First-principles data

[the mean of r2SCAN and BEEF-vdW] +9%-strained Ru(1 ML)/Rh(111) surface with adsorbed oxygen: O adsorption energy at 1/4 ML coverage = -3.50 eV, ΔE_ads(O, 1/4 → 1/2 ML) = -2.74 eV, energy to exchange the top two layers with adsorbed oxygen = -0.026 eV/atom